With DD-PBE0 on HSE06 geometries, we obtain for interstitial carbon (Cᵢ) in beta-trisilicon tetranitride (space group P6₃/m) (charge +1, spin 1/2, about C1 symmetry, nucleus: Si with 3 N at 1.71 to 1.74 Å and 1 C at 1.82 Å, 1.82 Å from the atom with the most spin) a site spin magnetisation (Voronoi-cell integration) of 0.010 electrons.
With hybrid DFT (HSE06), we obtain for interstitial Zr in diamond cubic Si (space group Fd-3m) (charge +1, spin 3/2, about Td symmetry, nucleus: Si with 4 Si at 2.34 to 2.36 Å, 4.54 Å from the atom with the most spin, mean of 12 alike) a site spin magnetisation (Voronoi-cell integration) of 0.013 electrons, an atomic s spin population ρs (PAW sphere) of 0.001 electrons, a p-projected spin magnetization within the atom's PAW sphere of -0.002 electrons and a d-orbital spin population in the atom's PAW sphere of 0.002 electrons.
Calculations on an oxygen–oxygen defect pair (O_C–O_C) in 4H-carborundum (4H polytype, charge +1, spin 1/2, on the hexagonal site of C and the hexagonal site of C, about C1 symmetry, nucleus: Si with 1 O at 1.68 Å, 2 C at 1.87 to 1.88 Å and 1 Si at 2.36 Å, 3.06 Å from the atom with the most spin) with r²SCAN on HSE06 geometries (remark: this charge is never the stable one) yield a site spin magnetisation (Voronoi-cell integration) of 0.083 electrons.
Calculations on a copper–boron defect pair (Cuᵢ–B_Si) in α-quartz silicon(IV) oxide (charge +1, spin 1/2, about C1 symmetry, nucleus: Cu with 3 O at 1.84 to 2.00 Å and 1 B at 2.53 Å, part of the defect and with the most spin) with PBEsol on HSE06 geometries yield a site spin magnetisation (Voronoi-cell integration) of 0.597 electrons.
Calculations on Li on Hf's site in monoclinic HfO2 (space group P21/c) (charge -2, spin 1/2, about C1 symmetry, nucleus: Hf with 7 O at 2.04 to 2.22 Å, 2.21 Å from the atom with the most spin) with DD-PBE0 on HSE06 geometries (remark: this charge is never the stable one) yield a site spin magnetisation (Voronoi-cell integration) of -0.011 electrons.
Calculations on a vacancy–nitrogen defect pair (V_O–N_O) in sinoite (disilicon dinitride oxide) (charge 0, spin 1/2, about Cs symmetry, nucleus: Si with 1 O at 1.63 Å and 3 N at 1.72 Å, 4.16 Å from the atom with the most spin, mean of 2 alike) with r²SCAN on HSE06 geometries yield a site spin magnetisation (Voronoi-cell integration) of 0.004 electrons.
With DD-PBE0 on HSE06 geometries, we obtain for a germanium monovacancy (V_Ge) in zinc-blende SiGe (space group F4̄3m) (an ordered alloy, charge -2, spin 1, about D2d symmetry, nucleus: Si with 3 Ge at 2.43 to 2.50 Å, with the most spin, mean of 4 alike) (remark: a lower, rearranged state exists; the state is in doubt) a site spin magnetisation (Voronoi-cell integration) of 0.210 electrons.
Calculations on Mg on Sn's site in rutile SnO2 (space group P42/mnm) (charge 0, spin 1, about C2v symmetry, nucleus: Sn with 6 O at 1.99 to 2.18 Å, 2.18 Å from the atom with the most spin, mean of 2 alike) with PBEsol on HSE06 geometries (remark: not a gapped ground state in this method) yield a site spin magnetisation (Voronoi-cell integration) of -0.007 electrons.